- InGaZnO4 in a low-density amorphous state at 4.75 g/cm³, O atom (bonded to 2 Ga and 1 Zn; 3.94 Å from the defect) at an O vacancy (charge +2; the missing O was bonded to 1 In, 1 Ga and 1 Zn; nearest metals Zn at 1.9 Å, In at 2.2 Å, Ga at 2.5 Å, Ga at 3.2 Å and Ga at 3.3 Å): r²SCAN (remark: such values missed their lab check; a learned potential made the glass) ¹⁷O quadrupolar coupling constant C_Q 4.17 MHz, electric field gradient asymmetry parameter 0.65